First-principles data

When an N atom (bonded to 3 Si at 1.75 to 1.77 Å; 5.1 Å from the defect's centre; 0.9 Å into the 4H-SiC from the interface) at interstitial H (charge -1; 3.5 Å into the amorphous SiO2 from the interface) in a stack of nitrided SiO2 on 4H-SiC(11-20) is calculated with HSE06 ΔSCF (remark: atoms' shifts narrowly missed their lab check; one small model of the interface), the core-level N 1s binding-energy shift (relative to the same atom without the defect) is -0.34 eV.
We ran PBEsol at r²SCAN's lattice on a Sc–H defect pair (Sc_Hf–Hᵢ) in o-HfO₂ [Pca2₁] (charge state 0, C1 symmetry) and found that its bond length H-O (at the defect) is 0.988 Å and its distance H···O (to the nearest acceptor that the defect's H faces) is 2.014 Å.
When B-site Cu in cubic BN [F-43m, No. 216] (charge -1, spin 1/2, about Cs symmetry, nucleus: Cu with 4 N at 1.81 to 1.82 Å, part of the defect and with the most spin) is calculated with PBEsol on HSE06 geometries, the net spin on the atom (in its Voronoi cell) is 0.441 electrons.
We ran RPBE on rescaled r²SCAN geometries on a free-standing 0.92 nm diameter [001] nanowire of HfSi2 [Cmcm] (15 atoms per repeat, as Hf5Si10, 300 K, current along the wire) (remark: not checked against measurements; partly reconstructed from the ideal cut) and found that its ballistic conductance is 2.13 G₀, its ballistic conductance per cross-sectional area is 0.242 ×10¹⁵ S/m², its ratio to the bulk's ballistic conductance per area is 0.565, its ratio to the bulk's conductivity (at the same constant relaxation time) is 0.223 and its share of the ballistic conductance in the majority spin channel is 43 %.
When Ta adatom on free-standing monolayer 2H-WS₂ is calculated with hybrid DFT (HSE06) (remark: the same atoms are lower as another defect; such sites, shapes and spins missed their lab check), the net spin moment (charge -1) is 0.0 μB, the distance from the Ta atom to its nearest neighbour, S (charge -1) is 2.33 Å, the height of the Ta atom above the sheet's outer atomic plane (charge -1) is 0.12 Å and the Bader charge of the Ta atom (charge -1) is 1.28 e.
When Tc incorporated on the Al sublattice (Tc_Al) in wurtzite AlN [P6₃mc] (charge +1, spin 1/2, about Cs symmetry, nucleus: Al with 4 N at 1.86 to 1.95 Å, 2.93 Å from the atom with the most spin) is calculated with r²SCAN on HSE06 geometries (remark: the isotropic part lacks core polarization), the isotropic ²⁷Al hyperfine coupling a is 31.9 MHz and the axial ²⁷Al hyperfine coupling b (A∥ = a + 2b) is 2.39 MHz.
When Bi incorporated on the P sublattice (Bi_P) in zinc-blende InP (charge-neutral) is calculated with HSE06 (partly with r²SCAN force constants) + T-matrix (remark: not checked against measurements), the lowest resonant phonon-scattering frequency (sharp or broad, from the scattering phase shifts) is 1.3 THz.
When an O atom (neighbours Ga at 1.87 Å (which has 4 O), Zn at 1.89 Å (4 O), In at 2.15 Å (6 O), In at 2.20 Å (6 O); 3.97 Å from the defect) at an O vacancy (charge 0; the missing O was bonded to 1 In and 2 Ga; nearest metals In at 1.3 Å, Ga at 1.8 Å, Ga at 2.4 Å, In at 3.3 Å and Zn at 3.5 Å) in amorphous oxide with a metal composition of In:Ga:Zn = 2:3:1 is calculated with HSE06 ΔSCF on r²SCAN geometries (remark: not checked against measurements; a learned potential made the glass), the core-level O 1s binding-energy shift (relative to its element's mean in the defect-free film) is 0.32 eV.
When the band of the Si-O stretch of OH bonded to Si (mixed with the bend of OH bonded to Si; motion of the slab's own bonds; one mode per cell) at the reacting site before the step Hf-O-H* + Ti(OMe)4 → Hf-O-Ti(OMe)3* + MeOH (earlier: HfCl4 binds at O-H and loses Cl as HCl, then H2O replaces the grafted group's Cl with OH, releasing HCl (three times)) on alpha-cristobalite SiO₂ (101) surface carrying 4.9 × 10¹⁴ single silanols/cm² (1.6 nm² surface cell) is calculated with r²SCAN+rVV10 (remark: not checked against measurements), the infrared intensity (per cell, field normal to the surface) is 60 km/mol.
When the first transition state in the aqueous cleavage of the Si-H bond of SiH2(CH3)-H (a cluster model of hydrogen-rich SiC or SiCO) by F⁻ (3 further explicit waters, etchant at 1 mol/L, associative path; at this point: Si-F forms) is calculated with ωB97M-V/SMD//B3LYP-D4, the Si-H Wiberg bond order (bond to the leaving group) is 0.90, the intrinsic atomic orbital charge on the central Si is 0.86 e, the intrinsic atomic orbital charge on the leaving H is -0.20 e and the Si-F Wiberg bond order (forming bond) is 0.17.
When Cd adatom on a free-standing 1H-MoSe₂ monolayer with two neighbouring V_Se2 column vacancies, top and bottom Se missing in each is calculated with HSE06+rVV10 on r²SCAN+rVV10 geometries (remark: not checked against measurements), the barrier to pass through the sheet from where it lands is 1.06 eV.
When Cd diffusion via vacancies in Ta₂C [P3̄m1] (replacing tantalum, with a tantalum-site vacancy as its partner) is calculated with PBEsol on r²SCAN geometries (remark: not checked against measurements; activation energies built on it missed their lab check), the migration barrier (within the (001) plane) is 3.95 eV, the upper bound on the migration barrier (in all three dimensions) is 6.20 eV and the top of the highest hop in which the guest moves (above the lowest guest-vacancy pair) is 2.21 eV.